| formula | space group | case | method | remark | result |
|---|---|---|---|---|---|
| Zr<sub>4</sub>NiSn | P4/mcc, #124 | - | r2SCAN-L | - | density of states within about 0.4 eV of the Fermi energy 1.202 states/eV per atom |
| Ga<sub>2</sub>Al<sub>3</sub>SbP<sub>4</sub> | Cm, #8 | - | hybrid DFT (HSE06) | - | ΔH<sub>mix</sub> relative to Ga<sub>2</sub>Al<sub>3</sub>Sb<sub>5</sub> (Cm) and Ga<sub>2</sub>Al<sub>3</sub>P<sub>5</sub> (Cm) 24.43 meV atom⁻¹ |
| wolframite-type InVO4 | P2/c | Ti substituting for In, 1 in 4 | DFT-LDA | doubtful | computed width of the largest electronic gap close to E<sub>F</sub> 1.793 eV |
| Al<sub>3</sub>In<sub>2</sub>GaN<sub>2</sub>As<sub>4</sub> | Cm, #8 | - | vdW-DF | doubtful: it includes the strain energy of another functional's geometry | E<sub>form</sub> -0.2 eV atom⁻¹ |
| HfNiSi<sub>3</sub> | Cmmm, #65 | - | DFT (r2SCAN) | - | computed energy gap 0.0 eV |
| FeRhNi2 | P4/mmm | - | DFT (PBEsol) | - | lattice parameter a 3.565 angstrom; cell length c 3.638 angstrom |
| TaTi<sub>2</sub>Sn<sub>2</sub>Se<sub>10</sub> | C2/m, #12 | - | rVV10 | - | E<sub>form</sub> -0.7 eV atom⁻¹ |
| Mg<sub>2</sub>CrMn<sub>3</sub>S<sub>8</sub> | R-3m, #166 | - | hybrid DFT (HSE06) | - | density of states within about 0.4 eV of the Fermi energy 0.001 states/eV per atom; maximum local spin moment 2.929 Bohr magnetons |
| ScAgZnAl (110) | F-43m, #216 | thickness t = 4.5 Å | DFT-LDA | - | density of states within about 0.2 eV of the Fermi energy 0.986 states/eV per atom |
| Ti<sub>3</sub>InO | Cmcm, #63 | neutral Ti vacancy (14-fold site), 30-atom supercell, referenced to the pure elements | SevenNet-0 (machine-learned potential) | - | defect formation energy 1.1 eV |
| Nb<sub>7</sub>Mo (100) | I4/mmm, #139 | thickness t = 4.6 Å | r2SCAN+D3(BJ)-ATM | - | work function 4.5 eV |
| RhGaSb | F-43m, #216 | neutral Ga-on-Sb antisite defect, 24-atom supercell | OFR2 | - | density of states within about 0.4 eV of the Fermi energy 0.459 states/eV per atom |
| VRu3 | P63/mmc | (0001) surface, 8.4 Å film | hybrid DFT (HSE06) | - | computed energy gap 0.0 eV |
| ordered Sn<sub>0.4375</sub>Si<sub>0.0625</sub>Ge<sub>0.5</sub> | P1, #1 | neutral Si-on-Sn antisite defect (site 1 of 7), 32-atom supercell, referenced to the pure elements | PET-OMAD-S (machine-learned potential) | - | defect formation energy 0.3 eV |
| Hf2NbPd9 | P4/mmm | neutral Hf vacancy, 24-atom cell | TM | - | density of states within about 0.4 eV of the Fermi energy 0.300 states/eV per atom |
| GdDyV<sub>2</sub>O<sub>8</sub> | I-4m2, #119 | - | PBEsol+SOC | - | maximum local spin moment 6.741 Bohr magnetons; maximum magnitude of the site-projected orbital moment 2.544 Bohr magnetons |